First-principles data

Formula; Symmetry; Theory; Calculated band gap [eV]; lab value
Ga₂BaSb₂O₇; C2, No. 5; HSE06; 4.20; -
OsSi2; Cmce; r²SCAN; 1.10; band gap 1.4 eV (β-FeSi2 type, orthorhombic, 300 K, indirect)
α-NbO₅P; -; G0W0 with spin-orbit coupling; 5.71; -
ZnAlAsSe; R3m; r2SCAN+rVV10; 2.00; -
rock-salt SnAs; Fm-3m; GGA-PBEsol; 0.00; -
Sr₄GeI₄; C2/m, No. 12; HSE06; 0.94; -
GaScO₃; R3̄, No. 148; DD-RSH-CAM with spin-orbit coupling; 7.54; -
Zn₂SrO₃; Immm, No. 71; HSE06; 2.99; -